Relaxed structures from a DFT study of a Ga dangling bond (backed by three N) near the interface of SiO2 on GaN(1-100)

They can include metastable forms and reference structures, such as a clean host or a free molecule. Learned potentials proposed many of the starting structures, and made any amorphous part.

A reaction's end (FGa80H4N80O70Si35, net moment 1 μB), relaxed in r2SCAN:
270
Lattice="12.7344 0 0 0 10.3688 0 -0.7418 0.9081 25.2844" pbc="T T T"
N 10.893 4.701 0.412
Ga 10.905 2.727 0.588
N 4.585 4.851 0.623
Ga 1.393 8.049 0.601
N 10.855 9.889 0.644
N 1.461 10.039 0.599
Ga 1.402 2.8 0.686
N 7.708 4.61 0.701
N 1.399 4.753 0.667
Ga 10.941 7.938 0.65
Ga 7.737 7.987 0.678
Ga 4.594 2.889 0.805
Ga 4.548 8.074 0.816
N 4.617 10.025 0.829
Ga 7.732 2.693 0.936
N 7.694 9.973 0.886
Ga 12.519 0.24 1.496
Ga 9.344 5.359 1.55
Ga 12.483 5.427 1.47
N 12.51 2.191 1.573
Ga 2.969 5.487 1.595
N 9.362 7.302 1.632
N 12.556 7.378 1.588
Ga 9.345 0.204 1.715
Ga 2.981 0.289 1.694
N 2.981 2.241 1.684
N 9.404 2.151 1.721
Ga 6.17 5.429 1.671
N 2.918 7.426 1.671
N 6.141 7.367 1.706
Ga 6.149 0.263 1.834
N 6.113 2.205 1.83
N 12.505 4.787 3.347
Ga 12.509 2.824 3.414
N 2.973 4.813 3.432
N 9.347 4.769 3.42
Ga 12.532 8.008 3.424
N 12.527 9.972 3.374
Ga 9.371 2.817 3.518
Ga 2.966 2.857 3.505
N 6.153 4.797 3.502
Ga 2.94 8.027 3.504
Ga 6.155 8.002 3.538
Ga 9.354 7.971 3.47
N 9.35 9.927 3.521
N 2.965 9.984 3.5
Ga 6.151 2.848 3.608
N 6.149 9.951 3.611
Ga 1.352 5.431 4.339
Ga 10.946 5.419 4.346
Ga 10.962 0.222 4.379
Ga 1.351 0.251 4.372
N 1.356 2.207 4.379
N 7.776 2.185 4.448
N 10.962 2.179 4.41
Ga 4.546 5.444 4.406
Ga 7.771 5.42 4.395
N 1.355 7.381 4.414
N 4.535 7.389 4.434
N 7.765 7.365 4.424
N 10.961 7.368 4.393
Ga 4.538 0.249 4.459
Ga 7.771 0.227 4.454
N 4.536 2.203 4.458
Ga 1.361 2.836 6.218
Ga 10.94 2.829 6.236
N 1.364 4.792 6.191
N 4.558 4.795 6.242
N 7.762 4.784 6.235
N 10.937 4.784 6.199
Ga 10.957 8.008 6.236
N 1.367 9.974 6.213
N 10.95 9.962 6.222
Ga 4.552 2.842 6.275
Ga 7.767 2.83 6.272
Ga 1.37 8.018 6.252
Ga 4.543 8.019 6.274
Ga 7.759 8.009 6.263
N 4.545 9.969 6.276
N 7.759 9.96 6.277
N 2.949 2.196 7.146
Ga 2.95 5.433 7.14
Ga 12.517 5.426 7.146
N 6.162 2.195 7.165
N 9.357 2.191 7.183
N 12.519 2.191 7.155
Ga 6.165 5.427 7.154
Ga 9.358 5.42 7.155
N -0.199 7.378 7.206
N 2.95 7.385 7.206
N 6.148 7.377 7.17
N 9.367 7.371 7.159
Ga -0.208 10.605 7.158
Ga 2.946 10.61 7.164
Ga 6.15 10.607 7.164
Ga 9.363 10.604 7.159
Ga -0.225 2.834 8.981
Ga 2.959 2.836 8.969
Ga 6.166 2.839 8.994
Ga 9.343 2.833 9.023
N -0.221 4.791 8.989
N 2.953 4.793 8.972
N 6.17 4.792 8.993
N 9.353 4.783 8.997
Ga 6.142 8.015 9.01
Ga 9.371 8.015 8.99
N -0.207 9.964 8.991
N 2.954 9.969 8.992
N 6.144 9.964 8.986
N 9.353 9.97 8.991
Ga -0.181 8.016 9.059
Ga 2.954 8.024 9.061
N 1.368 2.175 9.859
N 4.565 2.184 9.865
N 10.933 2.198 9.942
Ga 4.558 5.439 9.877
Ga 7.768 5.405 9.937
Ga 1.369 5.454 9.909
N 7.764 7.357 9.863
Ga 1.377 10.58 9.938
Ga 4.549 10.592 9.91
Ga 7.738 10.623 9.877
Ga 10.945 10.608 9.912
N 7.741 2.21 9.954
Ga 10.93 5.412 9.951
N 4.549 7.389 9.982
N 10.952 7.365 9.953
N 1.399 7.398 10.082
Ga 1.376 2.869 11.636
Ga 7.773 8.032 11.648
Ga 4.553 2.844 11.665
N 1.359 4.831 11.717
N 4.562 4.801 11.68
N 4.53 9.957 11.73
N 7.721 9.978 11.676
N 10.947 9.952 11.728
Ga 7.714 2.833 11.817
Ga 10.94 2.848 11.779
N 7.787 4.775 11.798
N 10.907 4.795 11.802
Ga 4.573 8.023 11.848
Ga 10.957 8.004 11.775
N 1.383 9.932 11.761
Ga 1.41 8.012 12.018
N 2.95 2.226 12.518
N -0.164 2.146 12.612
N 9.338 2.147 12.646
N 6.249 7.332 12.614
Ga 9.325 10.582 12.597
N 6.09 2.138 12.724
Ga 2.982 5.411 12.653
Ga 6.147 5.376 12.657
N 9.321 7.42 12.653
Ga -0.203 10.546 12.697
Ga 6.133 10.544 12.669
Ga 2.958 10.615 12.72
Ga -0.215 5.369 12.752
Ga 9.343 5.439 12.809
N -0.244 7.322 12.911
N 3.098 7.365 13.108
H 9.367 2.422 13.631
Si 0.038 2.762 14.243
Si 2.894 2.862 14.162
O 2.886 4.449 14.156
O 5.994 4.405 14.188
O 6.094 9.537 14.193
O 9.162 9.774 14.195
H 2.877 10.285 14.196
Si 5.758 2.833 14.333
O -0.186 4.344 14.255
Si 6.372 7.964 14.261
Si 9.218 8.178 14.261
O -0.227 9.616 14.274
Si 12.151 8.075 14.518
O 9.478 5.032 14.583
O 1.508 2.298 14.781
O 4.271 2.351 14.821
Si 3.628 7.477 14.889
O 7.829 7.596 14.895
O 10.606 7.751 14.948
O 5.208 7.078 14.952
O 11.651 1.93 15.055
O 6.666 2.139 15.439
O 3.67 8.92 15.67
O 0.171 7.38 15.759
O 2.853 6.445 15.855
Si 9.368 4.714 16.156
O 7.911 4.124 16.493
Si 11.386 2.311 16.6
O 10.403 3.559 16.61
Si 7.282 2.693 16.822
O 8.265 1.471 17.133
O 9.604 5.884 17.242
O 0.06 2.735 17.258
Si 3.884 9.188 17.273
O 10.803 1.053 17.421
Si 0.096 7.594 17.378
Si 2.792 6.432 17.488
O 0.374 9.178 17.57
O 2.768 10.307 17.638
O 1.252 6.608 17.946
O 3.639 7.731 17.964
O 5.271 9.685 17.965
O 6.325 2.96 18.08
Si 9.379 1.075 18.192
O 3.422 5.114 18.176
O 11.485 7.282 18.191
Si 1.418 9.999 18.477
Si 10.12 6.533 18.624
Si 0.434 2.52 18.815
O 9.086 10.007 18.781
O 0.805 0.978 19.077
O 8.945 7.499 19.148
O 1.642 3.481 19.151
O 9.399 2.23 19.332
Si 3.112 4.029 19.349
O 4.154 2.807 19.359
Si 5.74 2.568 19.524
Si 5.629 9.864 19.568
O 11.933 2.952 19.74
O 1.814 9.004 19.663
Si 8.56 8.903 19.82
O 6.048 1.03 19.853
O 10.438 5.588 19.929
O 6.945 8.987 19.937
Si 10.591 2.393 20.422
O 4.301 9.563 20.472
O 6.361 3.444 20.748
O 3.171 4.666 20.826
Si 2.909 8.783 20.81
O 3.291 7.233 20.895
O 10.908 0.913 20.954
O 8.167 5.331 21.164
O 5.496 5.872 21.224
O 9.419 9.106 21.2
Si 9.767 5.076 21.322
O 10.088 3.493 21.488
Si 6.687 4.811 21.542
Si 3.895 5.906 21.517
O 12.061 8.985 21.773
Si 10.712 9.909 21.784
O 2.069 9.165 22.13
F 6.545 8.874 22.609
O 10.341 5.764 22.71
Si 0.589 9.297 22.781
O 3.521 5.819 23.105
O 0.313 10.882 23.11
O 6.682 4.711 23.174
H 6.13 8.244 23.162
O 10.531 10.419 23.303
O 2.625 0.904 23.846
O 8.214 11.029 23.828
O 5.416 11.097 23.889
O 8.271 6.645 23.962
Si 9.883 6.474 24.102
O 5.66 6.887 24.134
O 0.569 8.435 24.148
Si 9.748 1.03 24.281
Si 1.09 1.297 24.259
Si 6.914 5.868 24.267
O 10.092 2.596 24.359
O 0.78 2.861 24.365
Si 4.047 6.646 24.374
O 10.465 7.926 24.37
Si 6.86 1.171 24.529
Si 4.024 1.321 24.503
O 4.067 2.917 24.541
O 3.5 8.132 24.514
O 6.966 2.746 24.651
H 0.686 6 24.986

A reaction's end (FGa80H4N80O70Si35, net moment 1 μB), relaxed in r2SCAN:
270
Lattice="12.7344 0 0 0 10.3688 0 -0.7418 0.9081 25.2844" pbc="T T T"
N 10.912 4.707 0.422
Ga 10.925 2.739 0.599
N 4.568 4.84 0.637
Ga 10.939 7.947 0.626
Ga 1.396 8.049 0.6
N 10.855 9.9 0.635
N 1.468 10.038 0.597
Ga 1.411 2.799 0.689
N 7.723 4.606 0.711
N 1.401 4.753 0.672
Ga 4.593 2.886 0.808
Ga 7.746 8.049 0.83
Ga 4.545 8.069 0.793
N 4.628 10.021 0.822
N 7.709 9.99 0.895
Ga 7.737 2.698 0.955
Ga 12.526 0.242 1.494
Ga 9.35 5.353 1.542
Ga 12.489 5.431 1.472
N 12.523 2.191 1.583
Ga 6.173 5.414 1.649
Ga 2.97 5.485 1.6
N 9.356 7.307 1.624
N 12.549 7.384 1.583
Ga 9.362 0.221 1.717
Ga 2.99 0.285 1.69
N 2.985 2.235 1.69
N 9.417 2.16 1.724
N 2.922 7.427 1.674
N 6.153 7.365 1.685
Ga 6.151 0.277 1.831
N 6.112 2.21 1.842
Ga 12.518 2.826 3.419
N 2.973 4.812 3.439
N 9.355 4.776 3.419
N 12.511 4.789 3.351
Ga 12.537 8.011 3.419
N 12.532 9.974 3.373
Ga 9.379 2.824 3.522
Ga 2.97 2.856 3.507
N 6.155 4.804 3.496
Ga 2.942 8.029 3.502
Ga 6.154 8 3.534
Ga 9.365 7.971 3.475
N 9.357 9.929 3.52
N 2.97 9.985 3.499
Ga 6.151 2.855 3.614
N 6.153 9.949 3.604
Ga 1.355 5.431 4.343
Ga 10.952 5.418 4.348
Ga 10.969 0.225 4.38
Ga 1.356 0.252 4.371
N 1.361 2.207 4.385
N 7.781 2.187 4.447
N 10.967 2.181 4.413
Ga 4.549 5.442 4.404
Ga 7.773 5.422 4.389
N 1.357 7.383 4.413
N 4.54 7.388 4.426
N 7.767 7.368 4.417
N 10.965 7.369 4.39
Ga 7.775 0.228 4.451
Ga 4.543 0.25 4.457
N 4.54 2.204 4.463
Ga 1.365 2.837 6.222
Ga 10.944 2.83 6.239
N 1.365 4.792 6.194
N 4.561 4.796 6.241
N 7.765 4.786 6.231
N 10.94 4.786 6.2
Ga 10.96 8.009 6.235
N 1.37 9.974 6.213
N 10.953 9.963 6.222
Ga 4.554 2.843 6.278
Ga 7.77 2.831 6.271
Ga 1.372 8.019 6.25
Ga 4.547 8.019 6.27
Ga 7.761 8.01 6.258
N 4.548 9.969 6.273
N 7.762 9.961 6.274
N 2.951 2.195 7.149
Ga 2.952 5.433 7.14
Ga 12.52 5.426 7.149
N 6.166 2.196 7.164
N 9.36 2.192 7.183
N 12.521 2.191 7.158
Ga 6.168 5.427 7.152
Ga 9.36 5.42 7.154
N -0.197 7.378 7.205
N 2.953 7.385 7.202
N 6.151 7.378 7.166
N 9.368 7.373 7.155
Ga -0.204 10.605 7.159
Ga 2.949 10.61 7.163
Ga 6.153 10.607 7.162
Ga 9.366 10.605 7.158
Ga -0.224 2.834 8.984
Ga 2.96 2.836 8.97
Ga 6.168 2.839 8.993
Ga 9.345 2.833 9.023
N -0.22 4.791 8.991
N 2.954 4.793 8.972
N 6.171 4.792 8.991
N 9.354 4.783 8.996
Ga 6.144 8.015 9.007
Ga 9.372 8.015 8.988
N -0.205 9.963 8.991
N 2.955 9.969 8.991
N 6.146 9.965 8.984
N 9.354 9.97 8.989
Ga -0.179 8.015 9.059
Ga 2.955 8.024 9.059
N 1.369 2.175 9.862
N 4.566 2.183 9.864
N 10.934 2.198 9.944
Ga 4.558 5.439 9.875
Ga 7.77 5.405 9.936
Ga 1.369 5.453 9.91
N 7.766 7.357 9.86
Ga 1.378 10.579 9.938
Ga 4.55 10.592 9.908
Ga 7.739 10.623 9.875
Ga 10.946 10.607 9.912
N 7.742 2.21 9.952
Ga 10.93 5.411 9.952
N 4.55 7.389 9.979
N 10.953 7.365 9.951
N 1.4 7.398 10.08
Ga 1.376 2.867 11.639
Ga 7.773 8.033 11.646
Ga 4.551 2.844 11.663
N 1.359 4.83 11.719
N 4.561 4.801 11.678
N 4.53 9.957 11.728
N 7.721 9.978 11.674
N 10.947 9.951 11.727
Ga 7.713 2.833 11.815
Ga 10.941 2.846 11.782
N 7.786 4.775 11.796
N 10.906 4.794 11.803
Ga 4.573 8.023 11.846
Ga 10.957 8.002 11.774
N 1.384 9.93 11.761
Ga 1.41 8.01 12.018
N 2.95 2.225 12.52
N -0.164 2.144 12.615
N 9.336 2.146 12.646
N 6.249 7.333 12.611
Ga 9.324 10.582 12.596
N 6.089 2.138 12.718
Ga 2.982 5.41 12.654
Ga 6.146 5.377 12.653
N 9.32 7.42 12.651
Ga -0.203 10.544 12.697
Ga 6.133 10.544 12.666
Ga 2.959 10.613 12.721
Ga -0.215 5.366 12.754
Ga 9.342 5.438 12.81
N -0.245 7.319 12.909
N 3.098 7.365 13.107
H 9.364 2.421 13.631
Si 0.035 2.757 14.248
Si 2.895 2.86 14.164
O 2.885 4.447 14.156
O 5.99 4.408 14.183
O 6.093 9.537 14.191
O 9.16 9.774 14.193
H 2.881 10.281 14.196
Si 5.758 2.835 14.325
O -0.19 4.339 14.258
Si 6.371 7.964 14.259
Si 9.216 8.178 14.26
O -0.226 9.612 14.273
Si 12.15 8.071 14.517
O 9.47 5.032 14.585
O 1.508 2.296 14.784
O 4.274 2.351 14.821
O 5.207 7.076 14.949
Si 3.628 7.476 14.889
O 7.828 7.596 14.893
O 10.604 7.751 14.945
O 11.648 1.92 15.055
O 6.681 2.145 15.421
O 3.674 8.916 15.676
O 0.165 7.371 15.756
O 2.849 6.443 15.851
Si 9.363 4.713 16.159
O 7.902 4.135 16.505
Si 11.368 2.294 16.6
O 10.387 3.544 16.603
Si 7.27 2.7 16.815
O 8.244 1.476 17.143
O 9.612 5.884 17.243
O 0.038 2.717 17.264
Si 3.895 9.172 17.28
O 10.776 1.034 17.416
Si 0.096 7.592 17.375
Si 2.787 6.421 17.485
O 0.395 9.174 17.553
O 2.792 10.3 17.659
O 1.245 6.597 17.942
O 3.636 7.717 17.965
O 5.296 9.646 17.969
O 6.284 2.959 18.051
Si 9.358 1.08 18.2
O 3.419 5.101 18.164
O 11.479 7.3 18.19
Si 1.428 9.988 18.478
Si 10.117 6.545 18.624
Si 0.43 2.506 18.816
O 9.034 10.027 18.811
O 0.806 0.964 19.075
O 1.643 3.467 19.13
O 8.935 7.513 19.142
O 9.403 2.247 19.325
Si 3.105 4.028 19.349
O 4.151 2.81 19.387
Si 5.739 2.569 19.512
Si 5.627 9.862 19.572
O 1.803 8.987 19.665
O 6.056 1.028 19.827
O 11.941 2.938 19.757
Si 8.546 8.902 19.845
O 10.437 5.6 19.927
O 6.928 8.984 20.025
Si 10.586 2.394 20.426
O 4.277 9.592 20.452
O 6.396 3.435 20.721
O 3.138 4.683 20.816
Si 2.905 8.782 20.811
O 3.315 7.242 20.889
O 10.879 0.909 20.958
O 8.172 5.341 21.17
O 5.488 5.841 21.212
O 9.413 9.093 21.22
Si 9.773 5.083 21.323
O 10.086 3.498 21.487
Si 6.692 4.799 21.537
Si 3.89 5.904 21.519
O 12.057 8.989 21.772
Si 10.705 9.907 21.795
O 2.064 9.161 22.131
H 5.518 8.667 22.476
O 10.379 5.766 22.7
Si 0.585 9.299 22.78
O 3.492 5.811 23.099
O 0.318 10.887 23.107
O 6.676 4.675 23.161
O 10.539 10.419 23.316
O 2.632 0.893 23.843
O 8.242 11.157 23.779
O 8.291 6.546 23.947
O 5.425 11.1 23.87
Si 9.894 6.456 24.096
O 0.555 8.44 24.148
O 5.633 6.805 24.183
Si 9.771 1.066 24.271
Si 1.099 1.297 24.256
Si 6.903 5.839 24.255
O 10.159 2.621 24.365
O 0.796 2.861 24.368
Si 4.038 6.625 24.371
O 10.45 7.92 24.36
F 7.123 8.869 24.355
Si 6.869 1.168 24.519
Si 4.033 1.319 24.492
O 4.056 2.914 24.544
O 3.468 8.103 24.521
O 6.916 2.745 24.684
H 0.693 5.999 24.99

A reaction's end (FGa80H4N80O70Si35, net moment 1 μB), relaxed in r2SCAN:
270
Lattice="12.7344 0 0 0 10.3688 0 -0.7418 0.9081 25.2844" pbc="T T T"
N 10.899 4.702 0.418
Ga 10.904 2.73 0.597
N 4.572 4.842 0.628
Ga 1.391 8.042 0.601
N 10.851 9.89 0.644
N 1.458 10.033 0.595
Ga 1.402 2.795 0.685
N 7.714 4.61 0.705
N 1.396 4.748 0.67
Ga 10.935 7.934 0.655
Ga 7.729 7.973 0.66
Ga 4.591 2.885 0.8
Ga 4.542 8.063 0.811
N 4.615 10.016 0.823
Ga 7.73 2.696 0.928
N 7.692 9.967 0.879
Ga 12.52 0.237 1.498
Ga 12.484 5.424 1.475
N 12.51 2.187 1.574
Ga 9.34 5.357 1.552
Ga 2.968 5.481 1.596
N 9.359 7.3 1.634
N 12.552 7.376 1.588
Ga 9.338 0.201 1.716
Ga 2.981 0.282 1.691
N 9.4 2.149 1.72
N 2.979 2.233 1.682
Ga 6.166 5.423 1.661
N 2.911 7.422 1.676
N 6.136 7.362 1.702
Ga 6.146 0.258 1.829
N 6.113 2.201 1.825
Ga 12.509 2.821 3.415
N 2.97 4.809 3.435
N 9.347 4.766 3.423
N 12.504 4.784 3.351
Ga 12.53 8.004 3.425
N 12.526 9.969 3.374
Ga 9.368 2.815 3.517
Ga 2.965 2.853 3.502
N 6.151 4.794 3.499
Ga 2.937 8.023 3.505
Ga 6.152 7.998 3.531
Ga 9.35 7.967 3.47
N 9.347 9.925 3.521
N 2.963 9.981 3.498
Ga 6.149 2.846 3.602
N 6.146 9.947 3.606
Ga 1.351 5.427 4.341
Ga 10.944 5.417 4.347
Ga 1.35 0.248 4.371
Ga 10.96 0.22 4.378
N 1.355 2.204 4.379
N 7.773 2.182 4.447
N 10.959 2.176 4.409
Ga 4.545 5.441 4.403
Ga 7.767 5.417 4.392
N 1.352 7.378 4.416
N 4.533 7.386 4.433
N 7.761 7.362 4.423
N 10.958 7.366 4.394
Ga 4.537 0.246 4.456
Ga 7.767 0.224 4.452
N 4.535 2.199 4.455
Ga 1.361 2.834 6.218
Ga 10.938 2.826 6.235
N 1.362 4.789 6.193
N 4.557 4.793 6.241
N 7.76 4.782 6.234
N 10.935 4.782 6.2
Ga 10.955 8.006 6.236
N 1.365 9.971 6.213
N 10.948 9.96 6.222
Ga 4.551 2.84 6.272
Ga 7.765 2.828 6.27
Ga 1.368 8.016 6.252
Ga 4.542 8.016 6.271
Ga 7.756 8.006 6.26
N 4.543 9.966 6.274
N 7.757 9.958 6.276
N 2.948 2.193 7.146
Ga 2.949 5.431 7.139
Ga 12.516 5.424 7.147
N 6.161 2.193 7.164
N 9.355 2.189 7.183
N 12.517 2.189 7.155
Ga 6.163 5.425 7.152
Ga 9.355 5.418 7.154
N -0.201 7.376 7.207
N 2.948 7.382 7.206
N 6.146 7.375 7.17
N 9.364 7.37 7.159
Ga -0.209 10.603 7.156
Ga 2.945 10.608 7.162
Ga 6.149 10.605 7.162
Ga 9.361 10.602 7.157
Ga -0.226 2.833 8.98
Ga 2.959 2.834 8.967
Ga 6.165 2.838 8.992
Ga 9.341 2.831 9.021
N -0.222 4.79 8.99
N 2.953 4.792 8.973
N 6.169 4.79 8.993
N 9.352 4.781 8.998
Ga 6.141 8.013 9.008
Ga 9.369 8.014 8.988
N -0.208 9.963 8.99
N 2.954 9.968 8.992
N 6.143 9.963 8.985
N 9.352 9.969 8.99
Ga -0.182 8.014 9.058
Ga 2.953 8.023 9.06
N 1.367 2.175 9.858
N 4.564 2.182 9.865
N 10.932 2.198 9.941
Ga 4.557 5.438 9.876
Ga 7.767 5.403 9.937
Ga 10.928 5.411 9.95
Ga 1.368 5.453 9.907
N 7.764 7.356 9.863
Ga 1.376 10.579 9.936
Ga 4.548 10.591 9.908
Ga 7.736 10.621 9.876
Ga 10.944 10.607 9.91
N 7.74 2.208 9.954
N 4.548 7.388 9.982
N 10.951 7.364 9.952
N 1.398 7.397 10.082
Ga 1.376 2.868 11.634
Ga 7.773 8.031 11.647
Ga 4.553 2.843 11.664
N 1.359 4.831 11.717
N 4.562 4.8 11.681
N 4.529 9.956 11.729
N 7.721 9.977 11.675
N 10.947 9.952 11.727
Ga 7.713 2.832 11.816
Ga 10.939 2.847 11.777
N 7.787 4.774 11.8
N 10.906 4.795 11.803
Ga 4.573 8.021 11.847
Ga 10.956 8.004 11.773
N 1.383 9.931 11.76
Ga 1.41 8.012 12.015
N 2.949 2.226 12.517
N -0.165 2.147 12.611
N 9.337 2.146 12.646
N 6.25 7.331 12.614
Ga 9.324 10.582 12.596
N 6.09 2.137 12.725
Ga -0.215 5.371 12.749
Ga 2.982 5.41 12.652
Ga 6.146 5.374 12.658
N 9.321 7.421 12.653
Ga -0.204 10.546 12.695
Ga 6.133 10.543 12.667
Ga 2.958 10.614 12.719
Ga 9.343 5.44 12.81
N -0.244 7.323 12.909
N 3.099 7.364 13.108
H 9.367 2.421 13.63
Si 0.038 2.765 14.239
Si 2.893 2.862 14.161
O 2.887 4.449 14.156
O 5.996 4.403 14.19
O 6.095 9.537 14.193
O 9.163 9.775 14.195
H 2.876 10.286 14.195
Si 5.756 2.831 14.333
O -0.184 4.347 14.254
Si 6.373 7.964 14.26
Si 9.219 8.179 14.261
O -0.228 9.618 14.274
Si 12.151 8.076 14.516
O 9.478 5.042 14.589
O 1.506 2.299 14.78
O 4.269 2.35 14.821
Si 3.63 7.476 14.886
O 7.83 7.598 14.896
O 10.607 7.753 14.95
O 5.21 7.078 14.953
O 11.648 1.941 15.056
O 6.661 2.135 15.443
O 3.671 8.92 15.668
O 0.173 7.38 15.756
O 2.856 6.444 15.855
Si 9.364 4.721 16.16
O 7.912 4.117 16.491
Si 11.391 2.326 16.6
O 10.409 3.575 16.62
Si 7.28 2.689 16.823
O 8.262 1.464 17.134
O 0.064 2.746 17.259
O 9.581 5.891 17.255
Si 3.881 9.189 17.27
O 10.808 1.065 17.419
Si 0.1 7.59 17.375
Si 2.797 6.431 17.488
O 0.37 9.175 17.573
O 2.764 10.309 17.63
O 1.256 6.607 17.945
O 3.642 7.733 17.962
O 5.265 9.69 17.97
O 6.332 2.957 18.086
Si 9.386 1.089 18.19
O 3.427 5.114 18.176
O 11.489 7.269 18.187
Si 1.417 9.999 18.473
Si 10.126 6.529 18.63
Si 0.439 2.523 18.815
O 9.109 10.021 18.795
O 0.8 0.978 19.072
O 1.651 3.476 19.151
O 8.971 7.514 19.176
O 9.402 2.247 19.326
O 4.162 2.813 19.367
Si 3.118 4.033 19.354
Si 5.748 2.574 19.533
Si 5.618 9.872 19.571
O 11.94 2.955 19.744
O 1.821 9.009 19.66
Si 8.556 8.918 19.812
O 6.05 1.032 19.861
O 10.441 5.584 19.934
O 6.943 8.996 19.941
Si 10.592 2.404 20.419
O 4.302 9.564 20.487
O 6.376 3.445 20.756
O 3.168 4.671 20.828
Si 2.906 8.78 20.814
O 10.895 0.914 20.939
O 3.292 7.232 20.886
O 8.171 5.338 21.17
O 5.496 5.87 21.204
O 9.35 9.152 21.249
Si 9.769 5.077 21.331
O 10.089 3.493 21.493
Si 6.687 4.82 21.549
Si 3.9 5.91 21.52
O 12.036 8.986 21.767
Si 10.706 9.928 21.79
O 2.05 9.152 22.126
H 7.824 9.075 22.494
O 10.351 5.767 22.713
F 6.953 8.832 22.724
Si 0.573 9.29 22.779
O 3.524 5.82 23.103
O 0.307 10.878 23.103
O 6.672 4.727 23.177
O 10.526 10.434 23.305
O 2.621 0.894 23.839
O 8.215 11.035 23.818
O 5.417 11.086 23.878
O 8.279 6.63 23.965
Si 9.885 6.468 24.111
O 0.54 8.432 24.144
O 5.641 6.886 24.185
Si 9.746 1.042 24.292
Si 1.087 1.29 24.256
Si 6.897 5.895 24.267
O 10.088 2.606 24.362
O 0.776 2.854 24.363
Si 4.046 6.649 24.376
O 10.447 7.933 24.364
Si 6.854 1.169 24.528
Si 4.022 1.309 24.497
O 4.066 2.905 24.539
O 3.45 8.116 24.525
O 6.966 2.743 24.643
H 0.685 5.996 24.988
